DFT results

gas-phase reaction Ge(hmds)2 + H2O → Ge(hmds)(OH) + SiMe3(NHSiMe3), hmds: bis(trimethylsilyl)amido by transition-state theory on PBE0-D3(BJ) (remark: not checked against measurements; the barrier from the reactants' complex may be much higher) → common logarithm of the pseudo-unimolecular rate constant in s⁻¹ at 200 °C with the co-reactant at 100 Pa 0.6, common logarithm of the pseudo-unimolecular rate constant in s⁻¹ at 300 °C with the co-reactant at 100 Pa 0.8, common logarithm of the pseudo-unimolecular rate constant in s⁻¹ at 400 °C with the co-reactant at 100 Pa 1.0
gas-phase reaction PtCp2 + H2O → PtCp(OH) + CpH by transition-state theory on r2SCAN-D4//PBE0-D3(BJ) (remark: not checked against measurements; the saddle lies below the separated products; the barrier from the reactants' complex may be much higher) → common logarithm of the pseudo-unimolecular rate constant in s⁻¹ at 200 °C with the co-reactant at 100 Pa -2.7, common logarithm of the pseudo-unimolecular rate constant in s⁻¹ at 300 °C with the co-reactant at 100 Pa -0.8, common logarithm of the pseudo-unimolecular rate constant in s⁻¹ at 400 °C with the co-reactant at 100 Pa -0.3
gas-phase reaction SnI4 + NH3 → SnI3(NH2) + HI by transition-state theory on PBE0-D3(BJ)//ωB97M-V (remark: not checked against measurements; the saddle lies below the separated products; the barrier from the reactants' complex may be much higher) → common logarithm of the pseudo-unimolecular rate constant in s⁻¹ at 200 °C with the co-reactant at 100 Pa -5.2, common logarithm of the pseudo-unimolecular rate constant in s⁻¹ at 300 °C with the co-reactant at 100 Pa -3.7, common logarithm of the pseudo-unimolecular rate constant in s⁻¹ at 400 °C with the co-reactant at 100 Pa -2.6
gas-phase reaction In(dmap) + H2O → In(OH) + Hdmap, dmap: 1-dimethylamino-2-propoxo by transition-state theory on r2SCAN-D4//PBE0-D3(BJ) (remark: not checked against measurements; the saddle lies below the separated products; the reactants first form a complex; the barrier from the reactants' complex may be much higher) → common logarithm of the pseudo-unimolecular rate constant in s⁻¹ at 200 °C with the co-reactant at 100 Pa 3.7, common logarithm of the pseudo-unimolecular rate constant in s⁻¹ at 300 °C with the co-reactant at 100 Pa 4.4, common logarithm of the pseudo-unimolecular rate constant in s⁻¹ at 400 °C with the co-reactant at 100 Pa 4.9
the gas-phase reaction AlH3(NEtMe2) + HF → AlH2F(NEtMe2) + H2 by transition-state theory on CCSD(T)//PBE0-D3(BJ) (remark: not checked against measurements; the reactants first form a complex; the barrier from the reactants' complex may be much higher) → common logarithm of the pseudo-unimolecular rate constant in s⁻¹ at 200 °C with the co-reactant at 100 Pa 1.5, common logarithm of the pseudo-unimolecular rate constant in s⁻¹ at 300 °C with the co-reactant at 100 Pa 1.6, common logarithm of the pseudo-unimolecular rate constant in s⁻¹ at 400 °C with the co-reactant at 100 Pa 1.7
gas-phase reaction TeF2 + NH3 → TeF(NH2) + HF by transition-state theory on ωB97M-V//PBE0-D3(BJ) (remark: not checked against measurements; the barrier from the reactants' complex may be much higher) → common logarithm of the pseudo-unimolecular rate constant in s⁻¹ at 200 °C with the co-reactant at 100 Pa -5.0, common logarithm of the pseudo-unimolecular rate constant in s⁻¹ at 300 °C with the co-reactant at 100 Pa -3.7, common logarithm of the pseudo-unimolecular rate constant in s⁻¹ at 400 °C with the co-reactant at 100 Pa -2.8
the gas-phase reaction Ga(NMe2)3 + NH3 → Ga(NH2)(NMe2)2 + HNMe2 by transition-state theory on CCSD(T)//PBE0-D3(BJ) (remark: not checked against measurements; the barrier from the reactants' complex may be much higher) → common logarithm of the pseudo-unimolecular rate constant in s⁻¹ at 200 °C with the co-reactant at 100 Pa 2.1, common logarithm of the pseudo-unimolecular rate constant in s⁻¹ at 300 °C with the co-reactant at 100 Pa 2.2, common logarithm of the pseudo-unimolecular rate constant in s⁻¹ at 400 °C with the co-reactant at 100 Pa 2.3
the gas-phase reaction Hf(OMe)4 + H2S → Hf(OMe)3(SH) + MeOH by transition-state theory on r2SCAN-D4//PBE0-D3(BJ) (remark: not checked against measurements; the saddle lies below the separated products; the barrier from the reactants' complex may be much higher) → common logarithm of the pseudo-unimolecular rate constant in s⁻¹ at 200 °C with the co-reactant at 100 Pa 2.7, common logarithm of the pseudo-unimolecular rate constant in s⁻¹ at 300 °C with the co-reactant at 100 Pa 2.8, common logarithm of the pseudo-unimolecular rate constant in s⁻¹ at 400 °C with the co-reactant at 100 Pa 2.9
gas-phase reaction TaH5 + H2O → TaH4(OH) + H2 by transition-state theory on CCSD(T)//PBE0-D3(BJ) (remark: not checked against measurements; the reactants first form a complex; the barrier from the reactants' complex may be much higher; at the collision or kT/h limit) → common logarithm of the pseudo-unimolecular rate constant in s⁻¹ at 200 °C with the co-reactant at 100 Pa 7.0
gas-phase reaction Si(NCO)4 + H2O → Si(NCO)3(OH) + HNCO by transition-state theory on CCSD(T)//PBE0-D3(BJ) (remark: not checked against measurements; the barrier from the reactants' complex may be much higher) → common logarithm of the pseudo-unimolecular rate constant in s⁻¹ at 200 °C with the co-reactant at 100 Pa -10.1, common logarithm of the pseudo-unimolecular rate constant in s⁻¹ at 300 °C with the co-reactant at 100 Pa -8.0, common logarithm of the pseudo-unimolecular rate constant in s⁻¹ at 400 °C with the co-reactant at 100 Pa -6.4
gas-phase reaction Te(OiPr)2 + H2O → Te(OH)(OiPr) + iPrOH by transition-state theory on CCSD(T)//PBE0-D3(BJ) (remark: not checked against measurements; the barrier from the reactants' complex may be much higher) → common logarithm of the pseudo-unimolecular rate constant in s⁻¹ at 200 °C with the co-reactant at 100 Pa -5.3, common logarithm of the pseudo-unimolecular rate constant in s⁻¹ at 300 °C with the co-reactant at 100 Pa -4.0, common logarithm of the pseudo-unimolecular rate constant in s⁻¹ at 400 °C with the co-reactant at 100 Pa -3.1
gas-phase reaction GeBr4 + H2O → GeBr3(OH) + HBr by transition-state theory on ωB97M(2)//PBE0-D3(BJ) (remark: not checked against measurements; the barrier from the reactants' complex may be much higher) → common logarithm of the pseudo-unimolecular rate constant in s⁻¹ at 200 °C with the co-reactant at 100 Pa -8.2, common logarithm of the pseudo-unimolecular rate constant in s⁻¹ at 300 °C with the co-reactant at 100 Pa -6.3, common logarithm of the pseudo-unimolecular rate constant in s⁻¹ at 400 °C with the co-reactant at 100 Pa -4.9
gas-phase reaction MoO2F2 + H2 → MoO2HF + HF by transition-state theory on ωB97M-V//PBE0-D3(BJ) (remark: not checked against measurements) → common logarithm of the pseudo-unimolecular rate constant in s⁻¹ at 200 °C with the co-reactant at 100 Pa -13.6, common logarithm of the pseudo-unimolecular rate constant in s⁻¹ at 300 °C with the co-reactant at 100 Pa -10.6, common logarithm of the pseudo-unimolecular rate constant in s⁻¹ at 400 °C with the co-reactant at 100 Pa -8.4
gas-phase reaction Si(nPr)(OMe)3 + H2O → Si(OH)(OMe)3 + C3H8 by transition-state theory on ωB97M-V//PBE0-D3(BJ) (remark: not checked against measurements; the barrier from the reactants' complex may be much higher) → common logarithm of the pseudo-unimolecular rate constant in s⁻¹ at 200 °C with the co-reactant at 100 Pa -17.5, common logarithm of the pseudo-unimolecular rate constant in s⁻¹ at 300 °C with the co-reactant at 100 Pa -14.2, common logarithm of the pseudo-unimolecular rate constant in s⁻¹ at 400 °C with the co-reactant at 100 Pa -11.8
gas-phase reaction SiMe3(NC4H8) + HF → SiMe3F + pyrrolidine, NC4H8: pyrrolidino by transition-state theory on r2SCAN-D4//PBE0-D3(BJ) (remark: not checked against measurements; the barrier from the reactants' complex may be much higher) → common logarithm of the pseudo-unimolecular rate constant in s⁻¹ at 200 °C with the co-reactant at 100 Pa 1.9, common logarithm of the pseudo-unimolecular rate constant in s⁻¹ at 300 °C with the co-reactant at 100 Pa 1.9, common logarithm of the pseudo-unimolecular rate constant in s⁻¹ at 400 °C with the co-reactant at 100 Pa 1.9
gas-phase reaction Mo(NtBu)2(StBu)2 + NH3 → Mo(NtBu)2(NH2)(StBu) + tBuSH by transition-state theory on r2SCAN-D4//PBE0-D3(BJ) (remark: not checked against measurements; the barrier from the reactants' complex may be much higher) → common logarithm of the pseudo-unimolecular rate constant in s⁻¹ at 200 °C with the co-reactant at 100 Pa -7.6, common logarithm of the pseudo-unimolecular rate constant in s⁻¹ at 300 °C with the co-reactant at 100 Pa -5.8, common logarithm of the pseudo-unimolecular rate constant in s⁻¹ at 400 °C with the co-reactant at 100 Pa -4.6
gas-phase reaction MoOF4 + H2 → Mo(O)HF3 + HF by transition-state theory on ωB97M-V//PBE0-D3(BJ) (remark: not checked against measurements) → common logarithm of the pseudo-unimolecular rate constant in s⁻¹ at 200 °C with the co-reactant at 100 Pa -14.3, common logarithm of the pseudo-unimolecular rate constant in s⁻¹ at 300 °C with the co-reactant at 100 Pa -11.1, common logarithm of the pseudo-unimolecular rate constant in s⁻¹ at 400 °C with the co-reactant at 100 Pa -8.8
the gas-phase reaction AlMeCl2 + HF → AlMeFCl + HCl by transition-state theory on ωB97M-V//PBE0-D3(BJ) (remark: not checked against measurements; the saddle lies below the separated products; the reactants first form a complex; the barrier from the reactants' complex may be much higher; at the collision or kT/h limit) → common logarithm of the pseudo-unimolecular rate constant in s⁻¹ at 200 °C with the co-reactant at 100 Pa 7.0
gas-phase reaction Mo(MeCp)(CO)2(NO) + NH3 → Mo(NH2)(CO)2(NO) + MeCpH by transition-state theory on PBE0-D3(BJ) (remark: not checked against measurements; the saddle lies below the separated products; the barrier from the reactants' complex may be much higher) → common logarithm of the pseudo-unimolecular rate constant in s⁻¹ at 200 °C with the co-reactant at 100 Pa -13.5, common logarithm of the pseudo-unimolecular rate constant in s⁻¹ at 300 °C with the co-reactant at 100 Pa -10.8, common logarithm of the pseudo-unimolecular rate constant in s⁻¹ at 400 °C with the co-reactant at 100 Pa -8.8
the gas-phase reaction Mn(EtCp)2 + H2O → Mn(EtCp)(OH) + EtCpH by transition-state theory on r2SCAN-D4//PBE0-D3(BJ) (remark: not checked against measurements; a ground state's spin is unsure; the products need a change of spin; the barrier from the reactants' complex may be much higher) → common logarithm of the pseudo-unimolecular rate constant in s⁻¹ at 200 °C with the co-reactant at 100 Pa -11.1, common logarithm of the pseudo-unimolecular rate constant in s⁻¹ at 300 °C with the co-reactant at 100 Pa -8.7, common logarithm of the pseudo-unimolecular rate constant in s⁻¹ at 400 °C with the co-reactant at 100 Pa -7.0
gas-phase reaction Se(NMe2)2 + H2O → Se(NMe2)(OH) + HNMe2 by transition-state theory on CCSD(T)//ωB97M-V (remark: not checked against measurements; the barrier from the reactants' complex may be much higher) → common logarithm of the pseudo-unimolecular rate constant in s⁻¹ at 200 °C with the co-reactant at 100 Pa -13.5, common logarithm of the pseudo-unimolecular rate constant in s⁻¹ at 300 °C with the co-reactant at 100 Pa -10.6, common logarithm of the pseudo-unimolecular rate constant in s⁻¹ at 400 °C with the co-reactant at 100 Pa -8.6
gas-phase reaction MoO2F2 + SiH4 → MoO2HF + SiH3F by transition-state theory on r2SCAN-D4//PBE0-D3(BJ) (remark: not checked against measurements) → common logarithm of the pseudo-unimolecular rate constant in s⁻¹ at 200 °C with the co-reactant at 100 Pa -4.6, common logarithm of the pseudo-unimolecular rate constant in s⁻¹ at 300 °C with the co-reactant at 100 Pa -3.3, common logarithm of the pseudo-unimolecular rate constant in s⁻¹ at 400 °C with the co-reactant at 100 Pa -2.4
gas-phase reaction AlI3 + HF → AlFI2 + HI by transition-state theory on PBE0-D3(BJ) (remark: not checked against measurements; the saddle lies below the separated products; the reactants first form a complex; the barrier from the reactants' complex may be much higher) → common logarithm of the pseudo-unimolecular rate constant in s⁻¹ at 200 °C with the co-reactant at 100 Pa 6.4, common logarithm of the pseudo-unimolecular rate constant in s⁻¹ at 300 °C with the co-reactant at 100 Pa 5.8, common logarithm of the pseudo-unimolecular rate constant in s⁻¹ at 400 °C with the co-reactant at 100 Pa 5.5
gas-phase reaction RuF3 + H2 → RuHF2 + HF by transition-state theory on r2SCAN-D4//PBE0-D3(BJ) (remark: not checked against measurements; oxidative addition wasn't searched) → common logarithm of the pseudo-unimolecular rate constant in s⁻¹ at 200 °C with the co-reactant at 100 Pa -0.1, common logarithm of the pseudo-unimolecular rate constant in s⁻¹ at 300 °C with the co-reactant at 100 Pa 0.6, common logarithm of the pseudo-unimolecular rate constant in s⁻¹ at 400 °C with the co-reactant at 100 Pa 1.1